First-principles data

1. CdSe (space group F-43m), in shear on (111) along [1-10], other stresses relaxed: DFT (r2SCAN) (remark: on a k-mesh that may miss the band edges) calculated E_gap (shear strain = 36.8%) 0.62 eV, calculated E_gap (shear strain = 38.5%) 0.62 eV
2. CdTe (space group F-43m), in hydrostatic tension: DFT (r2SCAN) (remark: on a k-mesh that may miss the band edges) calculated energy gap Eg at mean linear strain ε = 0% 1.16 eV, calculated energy gap Eg at mean linear strain ε = 0.8% 1.08 eV, calculated energy gap Eg at mean linear strain ε = 2% 0.97 eV, calculated energy gap Eg at mean linear strain ε = 4% 0.79 eV, calculated energy gap Eg at mean linear strain ε = 6% 0.62 eV, calculated energy gap Eg at mean linear strain ε = 8% 0.46 eV
3. GaN (space group F-43m), cleavage fracture on (110) planes, cut between atomic planes 1.59 Å apart, with Ga and N outermost on both sides: DFT (r2SCAN) (remark: on a k-mesh that may miss the band edges) calculated Eg with the two halves rigidly pulled apart by 1.05 Å 1.54 eV, calculated Eg with the two halves rigidly pulled apart by 1.4 Å 1.35 eV, calculated Eg with the two halves rigidly pulled apart by 1.9 Å 1.18 eV, calculated Eg with the two halves rigidly pulled apart by 2.6 Å 1.12 eV, calculated Eg with the two halves rigidly pulled apart by 3.6 Å 1.17 eV
4. BaO3Ti (space group P4mm), cleavage fracture on (101) planes, tetragonal perovskite structure, cut between atomic planes 0.05 Å apart, with O outermost on both sides: DFT (r2SCAN) (remark: in r2SCAN the structure is unstable, or nearly so, even before it's strained; on a k-mesh that may miss the band edges) calculated Eg with the two halves rigidly pulled apart by 1.4 Å 0.70 eV, calculated Eg with the two halves rigidly pulled apart by 1.9 Å 0.17 eV, calculated Eg with the two halves rigidly pulled apart by 2.6 Å 0.00 eV, calculated Eg with the two halves rigidly pulled apart by 3.6 Å 0.00 eV
5. BN (space group P63mc), wurtzite structure, in tension along [0001], other stresses relaxed: DFT (r2SCAN) (remark: on a k-mesh that may miss the band edges) calculated bandgap under a tensile strain of 0% 5.72 eV, calculated bandgap under a tensile strain of 1% 5.72 eV, calculated bandgap under a tensile strain of 2.5% 5.73 eV, calculated bandgap under a tensile strain of 5% 5.87 eV, calculated bandgap under a tensile strain of 7.5% 6.18 eV, calculated bandgap under a tensile strain of 8.8% 5.94 eV
6. MgAl2O4 (space group Fd-3m), spinel structure, in tension along [100], other stresses relaxed: DFT (r2SCAN) (remark: on a k-mesh that may miss the band edges) calculated bandgap under a tensile strain of 0% 6.23 eV, calculated bandgap under a tensile strain of 1% 6.20 eV, calculated bandgap under a tensile strain of 2.5% 6.14 eV, calculated bandgap under a tensile strain of 5% 6.04 eV, calculated bandgap under a tensile strain of 7.5% 5.90 eV, calculated bandgap under a tensile strain of 10% 5.76 eV
7. Ga2O3 (space group R-3c), corundum-type structure, in shear on (0001) along [2-1-10], other stresses relaxed: DFT (r2SCAN) (remark: on a coarse k-mesh that may miss the band edges) energy gap Eg at the strain of maximum r2SCAN stress 3.14 eV
8. ZnTe (space group F-43m), in tension along [100], other stresses relaxed: HSE06 on r²SCAN geometries (remark: past the first instability in r2SCAN; on a coarse k-mesh that may miss the band edges) energy gap Eg at the strain of maximum r2SCAN stress 0.00 eV
9. HfO2 (space group Pca21), polar orthorhombic structure, axes b < c < a, in shear on (110) along [001], other stresses relaxed: DFT (r2SCAN) (remark: on a k-mesh that may miss the band edges) calculated E_gap (shear strain = 8.8%) 4.84 eV, calculated E_gap (shear strain = 9.2%) 4.86 eV
10. O2Zr (space group Pca21), polar orthorhombic structure, axes b < c < a, in shear on (001) along [100], other stresses relaxed: DFT (r2SCAN) (remark: on a k-mesh that may miss the band edges) calculated E_gap (shear strain = 7%) 4.37 eV
11. InP (space group F-43m), periodically ordered alloy containing 1 Be_In per 8 In lattice sites, neutral In7BeP8 cell of symmetry F-43m, in shear on (111) along [11-2], other stresses relaxed: DFT (r2SCAN) (remark: on a k-mesh that may miss the band edges) calculated HOMO–LUMO gap under 38.5% shear strain (zero if the impurity introduces free carriers) 0.00 eV, calculated HOMO–LUMO gap under 39.4% shear strain (zero if the impurity introduces free carriers) 0.00 eV
12. GaSb (space group F-43m), in shear on (001) along [100], other stresses relaxed: DFT (r2SCAN) (remark: on a k-mesh that may miss the band edges) calculated E_gap (shear strain = 17.5%) 0.00 eV, calculated E_gap (shear strain = 21%) 0.00 eV, calculated E_gap (shear strain = 24.5%) 0.00 eV, calculated E_gap (shear strain = 28%) 0.00 eV, calculated E_gap (shear strain = 31.5%) 0.00 eV
13. BaF2 (space group Fm-3m), fluorite-type structure, in tension along [111], other stresses relaxed: DFT (r2SCAN) (remark: on a coarse k-mesh that may miss the band edges) energy gap Eg at the strain of maximum r2SCAN stress 7.14 eV
14. Ge (space group P63/mmc), hexagonal-diamond structure, in tension along [10-10], other stresses relaxed: HSE06 on r²SCAN geometries (remark: on a coarse k-mesh that may miss the band edges) energy gap Eg at the strain of maximum r2SCAN stress 0.00 eV
15. Ge3N4 (space group P63/m), β-Si3N4-type structure, in tension along [10-10], other stresses relaxed: DFT (r2SCAN) (remark: on a coarse k-mesh that may miss the band edges) energy gap Eg at the strain of maximum r2SCAN stress 0.00 eV
16. CSi (space group F-43m), in tension along [210], other stresses relaxed: HSE06 on r²SCAN geometries (remark: on a coarse k-mesh that may miss the band edges) energy gap Eg at the strain of maximum r2SCAN stress 0.00 eV